Calculated properties

intermetallic LaPd₅ in P6/mmm, no. 191 / r2SCAN meta-GGA / real dielectric function ε_1(633 nm) -2.3 / absorptive part ε_2 of the complex permittivity for 633 nm light 23
hafnium antimonide (Hf₂Sb) in I4/mmm, no. 139 / r2SCAN meta-GGA / real dielectric function ε_1(633 nm) 13 / absorptive part ε_2 of the complex permittivity for 633 nm light 21
intermetallic SrInSn in P6̄m2, no. 187 / r2SCAN meta-GGA / real dielectric function ε_1(633 nm) 10 / absorptive part ε_2 of the complex permittivity for 633 nm light 18
Sc2AgGa2 in C2/m / r2SCAN meta-GGA / real dielectric function ε_1(633 nm) -1.5 / absorptive part ε_2 of the complex permittivity for 633 nm light 14
La4GeSe3 in I4/mmm / r2SCAN+rVV10 / real dielectric function ε_1(633 nm) 3.0 / absorptive part ε_2 of the complex permittivity for 633 nm light 6.4
intermetallic ThRhGa in P6̄2m, no. 189 / r2SCAN meta-GGA / real dielectric function ε_1(633 nm) 0.27 / absorptive part ε_2 of the complex permittivity for 633 nm light 20
intermetallic Ba₂Ni₂Ga in R3̄m, no. 166 / r2SCAN+rVV10 / real dielectric function ε_1(633 nm) 0.16 / absorptive part ε_2 of the complex permittivity for 633 nm light 12
scandium zinc carbide (Sc₂ZnC) in P6₃/mmc, no. 194 / r2SCAN meta-GGA / real dielectric function ε_1(633 nm) 2.9 / absorptive part ε_2 of the complex permittivity for 633 nm light 11
Mn2IrGa in P4/mmm / r2SCAN meta-GGA / real dielectric function ε_1(633 nm) 1.3 / absorptive part ε_2 of the complex permittivity for 633 nm light 20
calcium lanthanum yttrium telluride (CaLa₂YTe₄) in P2/m, no. 10 / r2SCAN+rVV10 / real dielectric function ε_1(633 nm) 0.56 / absorptive part ε_2 of the complex permittivity for 633 nm light 3.0
lanthanum palladium selenide (LaPd₃Se₄) in Pm3̄n, no. 223 / r2SCAN meta-GGA / real dielectric function ε_1(633 nm) 6.8 / absorptive part ε_2 of the complex permittivity for 633 nm light 13
intermetallic MgPdAu₆ in Fmmm, no. 69 / r2SCAN meta-GGA / real dielectric function ε_1(633 nm) -7.9 / absorptive part ε_2 of the complex permittivity for 633 nm light 8.6
B2 CuTi / r2SCAN meta-GGA / real dielectric function ε_1(633 nm) 1.9 / absorptive part ε_2 of the complex permittivity for 633 nm light 14
intermetallic HfZrPdAu in P4mm, no. 99 / r2SCAN meta-GGA / real dielectric function ε_1(633 nm) 3.7 / absorptive part ε_2 of the complex permittivity for 633 nm light 14
palladium indium phosphide (Pd₇InP₂) in I4/mmm, no. 139 / r2SCAN meta-GGA / real dielectric function ε_1(633 nm) -7.3 / absorptive part ε_2 of the complex permittivity for 633 nm light 21
calcium magnesium silicide (Ca₂Mg₃Si₄) in C2/m, no. 12 / r2SCAN meta-GGA / real dielectric function ε_1(633 nm) 12 / absorptive part ε_2 of the complex permittivity for 633 nm light 16
Mg4Zn7 in C2/m / r2SCAN meta-GGA / real dielectric function ε_1(633 nm) -30 / absorptive part ε_2 of the complex permittivity for 633 nm light 36
Au2ZrGa in Fm-3m / r2SCAN meta-GGA / real dielectric function ε_1(633 nm) -11 / absorptive part ε_2 of the complex permittivity for 633 nm light 21
HfZr2Rh in P4/mmm / r2SCAN meta-GGA / real dielectric function ε_1(633 nm) -3.7 / absorptive part ε_2 of the complex permittivity for 633 nm light 28
La2ScZrPt2 in Ibam / r2SCAN meta-GGA / real dielectric function ε_1(633 nm) -0.99 / absorptive part ε_2 of the complex permittivity for 633 nm light 18
Ta4ZnAlC2 in P-6m2 / r2SCAN meta-GGA / real dielectric function ε_1(633 nm) -1.6 / absorptive part ε_2 of the complex permittivity for 633 nm light 16
intermetallic CaLaMg₂Ag₄ in R3̄m, no. 166 / r2SCAN meta-GGA / real dielectric function ε_1(633 nm) -12 / absorptive part ε_2 of the complex permittivity for 633 nm light 10
LuNiP in P63/mmc / r2SCAN meta-GGA / real dielectric function ε_1(633 nm) 0.28 / absorptive part ε_2 of the complex permittivity for 633 nm light 18
Sc3ZrC2S2 in P3m1 / r2SCAN meta-GGA / real dielectric function ε_1(633 nm) 14 / absorptive part ε_2 of the complex permittivity for 633 nm light 7.1